4H-silicon carbide, defect pair of chlorine substituting for carbon and scandium substituting for silicon, polytype: 4H, defect charge: -1, total spin: 1/2, C site: hexagonal, Si site: quasi-cubic, approx. defect point group: C1 by HSE06 -> total carbon spin population 0.27 electrons, total chlorine spin population 0.03 electrons, total scandium spin population 0.01 electrons, total silicon spin population 0.70 electrons